Computed values

When monoclinic RbAuSe₂S (space group C2/c) is calculated with r²SCAN+rVV10, the rubidium 4p occupation number per atom is 6.0, the Rb 4p-band center vs. VBM (occupied states) is -10.80 eV, the gold 5d occupation number per atom is 9.6, the Au 5d-band center vs. VBM (occupied states) is -3.35 eV, the selenium 4p occupation number per atom is 4.4 and the Se 4p-band center vs. VBM (occupied states) is -2.69 eV. We ran r²SCAN+rVV10 on monoclinic AuBO₃ (space group P2₁/c) and found that its gold 5d occupation number per atom is 8.8, its Au 5d-band center vs. VBM (occupied states) is -3.46 eV, its boron 2p occupation number per atom is 1.0, its B 2p-band center vs. VBM (occupied states) is -4.84 eV, its oxygen 2p occupation number per atom is 4.9 and its O 2p-band center vs. VBM (occupied states) is -3.61 eV. When orthorhombic BaCuP (space group Cmcm) is calculated with r²SCAN+rVV10, the barium 5p occupation number per atom is 6.0, the DOS-weighted average of E − EF over occupied Ba 5p states is -13.67 eV, the copper 3d occupation number per atom is 9.8, the DOS-weighted average of E − EF over occupied Cu 3d states is -3.19 eV, the phosphorus 3p occupation number per atom is 4.7 and the DOS-weighted average of E − EF over occupied P 3p states is -2.35 eV. We ran r2SCAN on orthorhombic NbV₂C (space group Cmcm) and found that its niobium 4d occupation number per atom is 4.2, its DOS-weighted average of E − EF over occupied Nb 4d states is -2.34 eV, its vanadium 3d occupation number per atom is 3.9, its DOS-weighted average of E − EF over occupied V 3d states is -1.88 eV, its carbon 2p occupation number per atom is 3.4 and its DOS-weighted average of E − EF over occupied C 2p states is -4.20 eV. When cubic Cs₂SrCaBr₆ (space group Fm3̄m) is calculated with r²SCAN+rVV10, the cesium 5p occupation number per atom is 6.0, the Cs 5p-band center vs. VBM (occupied states) is -6.69 eV, the bromine 4p occupation number per atom is 5.8 and the Br 4p-band center vs. VBM (occupied states) is -0.97 eV. When cubic CsLi₃Ca₄Br₁₂ (space group Im3̄) is calculated with r²SCAN+rVV10, the cesium 5p occupation number per atom is 6.0, the Cs 5p-band center vs. VBM (occupied states) is -6.38 eV, the bromine 4p occupation number per atom is 5.8 and the Br 4p-band center vs. VBM (occupied states) is -1.19 eV. We ran r2SCAN on CaInGa3 (space group Pmn21) and found that its gallium 4p occupation number per atom is 2.2 and its DOS-weighted average of E − EF over occupied Ga 4p states is -3.13 eV. When rhombohedral Fe₄GaGe₃ (space group R3) is calculated with r2SCAN, the germanium 4s occupation number per atom is 1.4, the DOS-weighted average of E − EF over occupied Ge 4s states is -9.37 eV, the germanium 4p occupation number per atom is 2.9 and the DOS-weighted average of E − EF over occupied Ge 4p states is -4.53 eV. We ran r²SCAN+rVV10 on triclinic Pb₂(HF₂)(PF₆)F₂ (space group P1̄) and found that its hydrogen 1s occupation number per atom is 0.3, its H 1s-band center vs. VBM (occupied states) is -6.46 eV, its fluorine 2p occupation number per atom is 5.6 and its F 2p-band center vs. VBM (occupied states) is -3.22 eV. When monoclinic Ba₃Ga₂As₄ (space group C2/m) is calculated with r²SCAN+rVV10, the barium 5p occupation number per atom is 6.0, the DOS-weighted average of E − EF over occupied Ba 5p states is -13.54 eV, the gallium 4s occupation number per atom is 1.1, the DOS-weighted average of E − EF over occupied Ga 4s states is -6.97 eV, the gallium 4p occupation number per atom is 1.9 and the arsenic 4s occupation number per atom is 1.7. When YCoRh2C (space group P4/mmm) is calculated with r2SCAN, the yttrium 4d occupation number per atom is 2.0, the DOS-weighted average of E − EF over occupied Y 4d states is -3.24 eV, the cobalt 3d occupation number per atom is 7.8, the DOS-weighted average of E − EF over occupied Co 3d states is -1.98 eV, the rhodium 4d occupation number per atom is 8.1 and the DOS-weighted average of E − EF over occupied Rh 4d states is -3.13 eV. When orthorhombic CaYPdGa (space group Amm2) is calculated with r2SCAN, the yttrium 4d occupation number per atom is 1.9, the DOS-weighted average of E − EF over occupied Y 4d states is -1.86 eV, the palladium 4d occupation number per atom is 9.4, the DOS-weighted average of E − EF over occupied Pd 4d states is -3.27 eV, the gallium 4s occupation number per atom is 1.4 and the DOS-weighted average of E − EF over occupied Ga 4s states is -6.21 eV. When Y2Ni4Ge3Si (space group P-4m2) is calculated with r2SCAN, the yttrium 4d occupation number per atom is 2.2, the DOS-weighted average of E − EF over occupied Y 4d states is -2.86 eV, the nickel 3d occupation number per atom is 8.9, the DOS-weighted average of E − EF over occupied Ni 3d states is -2.24 eV, the germanium 4s occupation number per atom is 1.4 and the DOS-weighted average of E − EF over occupied Ge 4s states is -9.32 eV. We ran r2SCAN on alumotantite (aluminum tantalate) and found that its aluminum 3p occupation number per atom is 0.6, its Al 3p-band center vs. VBM (occupied states) is -4.17 eV, its tantalum 5d occupation number per atom is 2.3, its Ta 5d-band center vs. VBM (occupied states) is -3.92 eV, its oxygen 2p occupation number per atom is 5.0 and its O 2p-band center vs. VBM (occupied states) is -2.66 eV. When Y5AlSi5 (space group Cmcm) is calculated with r2SCAN, the yttrium 4d occupation number per atom is 2.2, the DOS-weighted average of E − EF over occupied Y 4d states is -2.10 eV, the aluminum 3p occupation number per atom is 2.2, the DOS-weighted average of E − EF over occupied Al 3p states is -3.39 eV, the silicon 3p occupation number per atom is 3.0 and the DOS-weighted average of E − EF over occupied Si 3p states is -3.02 eV. When cubic Sr₃Ag₄Al₄ (space group I4̄3m) is calculated with r2SCAN, the silver 4d occupation number per atom is 9.8, the DOS-weighted average of E − EF over occupied Ag 4d states is -5.54 eV, the aluminum 3p occupation number per atom is 2.8 and the DOS-weighted average of E − EF over occupied Al 3p states is -2.69 eV. When monoclinic CaHfSi₂O₇ (space group C2) is calculated with r2SCAN, the hafnium 5d occupation number per atom is 1.7, the Hf 5d-band center vs. VBM (occupied states) is -3.25 eV, the silicon 3p occupation number per atom is 0.9, the Si 3p-band center vs. VBM (occupied states) is -3.99 eV, the oxygen 2p occupation number per atom is 5.1 and the O 2p-band center vs. VBM (occupied states) is -2.30 eV. When TaV2Al4 (space group I4/mmm) is calculated with r2SCAN, the tantalum 5d occupation number per atom is 4.2, the DOS-weighted average of E − EF over occupied Ta 5d states is -1.87 eV, the vanadium 3d occupation number per atom is 4.0, the DOS-weighted average of E − EF over occupied V 3d states is -1.80 eV, the aluminum 3p occupation number per atom is 2.3 and the DOS-weighted average of E − EF over occupied Al 3p states is -3.49 eV. We ran r²SCAN+U on monoclinic MgZnV₂O₆ (space group Cm) and found that its zinc 3d occupation number per atom is 9.9, its Zn 3d-band center vs. VBM (occupied states) is -5.81 eV, its vanadium 3d occupation number per atom is 3.0, its V 3d-band center vs. VBM (occupied states) is -3.78 eV, its oxygen 2p occupation number per atom is 5.1 and its O 2p-band center vs. VBM (occupied states) is -4.19 eV. When monoclinic Nb₈Sn₂Ge (space group C2/m) is calculated with r2SCAN, the niobium 4d occupation number per atom is 4.3, the DOS-weighted average of E − EF over occupied Nb 4d states is -1.90 eV, the tin 5s occupation number per atom is 1.2, the DOS-weighted average of E − EF over occupied Sn 5s states is -8.35 eV, the tin 5p occupation number per atom is 2.8 and the DOS-weighted average of E − EF over occupied Sn 5p states is -3.30 eV. We ran r2SCAN on LaY11 (space group P6/mmm) and found that its lanthanum 5d occupation number per atom is 2.3, its DOS-weighted average of E − EF over occupied La 5d states is -0.94 eV, its lanthanum 4f occupation number per atom is 0.1, its DOS-weighted average of E − EF over occupied La 4f states is -0.47 eV, its yttrium 4d occupation number per atom is 2.0 and its DOS-weighted average of E − EF over occupied Y 4d states is -0.88 eV. We ran r2SCAN on tetragonal HfGeS (space group I4/mmm) and found that its hafnium 5d occupation number per atom is 2.9, its germanium 4s occupation number per atom is 1.3, its DOS-weighted average of E − EF over occupied Ge 4s states is -9.72 eV, its germanium 4p occupation number per atom is 2.9, its DOS-weighted average of E − EF over occupied Ge 4p states is -4.57 eV and its sulfur 3p occupation number per atom is 4.6. We ran r²SCAN+rVV10 on Cs6AgAu2I3 (space group C2/m) and found that its iodine 5p occupation number per atom is 5.7 and its I 5p-band center vs. VBM (occupied states) is -2.05 eV. We ran r2SCAN on monoclinic Y₆RhSe₃S₂ (space group C2/m) and found that its yttrium 4d occupation number per atom is 2.1, its rhodium 4d occupation number per atom is 8.4, its DOS-weighted average of E − EF over occupied Rh 4d states is -2.66 eV, its selenium 4p occupation number per atom is 4.7, its DOS-weighted average of E − EF over occupied Se 4p states is -4.78 eV and its sulfur 3p occupation number per atom is 4.6. When monoclinic C₉H₁₁NO₄S (space group P2₁) is calculated with r²SCAN+rVV10, the carbon 2p occupation number per atom is 2.8, the C 2p-band center vs. VBM (occupied states) is -4.32 eV, the hydrogen 1s occupation number per atom is 0.7, the H 1s-band center vs. VBM (occupied states) is -5.22 eV, the oxygen 2p occupation number per atom is 4.6 and the O 2p-band center vs. VBM (occupied states) is -3.15 eV. When tetragonal NiGaRhO₄ (space group P4₁22) is calculated with r²SCAN+U, the rhodium 4d occupation number per atom is 7.3, the Rh 4d-band center vs. VBM (occupied states) is -2.35 eV, the oxygen 2p occupation number per atom is 5.0 and the O 2p-band center vs. VBM (occupied states) is -4.54 eV. When tetragonal Ba₄Pd (space group I4/mmm) is calculated with r²SCAN+rVV10, the barium 5p occupation number per atom is 6.0, the DOS-weighted average of E − EF over occupied Ba 5p states is -14.47 eV, the palladium 4d occupation number per atom is 9.7 and the DOS-weighted average of E − EF over occupied Pd 4d states is -3.04 eV. When tetragonal Ag₆CdTe₄ (space group I4̄2m) is calculated with r²SCAN+rVV10, the tellurium 5p occupation number per atom is 4.8 and the DOS-weighted average of E − EF over occupied Te 5p states is -2.97 eV. We ran r2SCAN on EuPdTeO6 (space group P312) and found that its europium 5d occupation number per atom is 0.9, its DOS-weighted average of E − EF over occupied Eu 5d states is -4.88 eV, its europium 4f occupation number per atom is 6.5, its DOS-weighted average of E − EF over occupied Eu 4f states is -0.76 eV, its palladium 4d occupation number per atom is 8.0 and its DOS-weighted average of E − EF over occupied Pd 4d states is -4.44 eV. When tetragonal Ce₄O₄I₃Br (space group P4mm) is calculated with r²SCAN+rVV10, the cerium 5d occupation number per atom is 1.2, the Ce 5d-band center vs. VBM (occupied states) is -5.13 eV, the cerium 4f occupation number per atom is 1.2, the Ce 4f-band center vs. VBM (occupied states) is -0.66 eV, the oxygen 2p occupation number per atom is 4.7 and the O 2p-band center vs. VBM (occupied states) is -4.89 eV. When P (space group Pmna) is calculated with r²SCAN+rVV10, the phosphorus 3p occupation number per atom is 3.3 and the DOS-weighted average of E − EF over occupied P 3p states is -4.99 eV. When triclinic C₁₀H₁₀CdI₂N₁₀ (space group P1̄) is calculated with r²SCAN+rVV10, the cadmium 4d occupation number per atom is 10, the Cd 4d-band center vs. VBM (occupied states) is -7.31 eV, the carbon 2p occupation number per atom is 2.4, the C 2p-band center vs. VBM (occupied states) is -5.71 eV, the nitrogen 2p occupation number per atom is 3.5 and the N 2p-band center vs. VBM (occupied states) is -5.01 eV.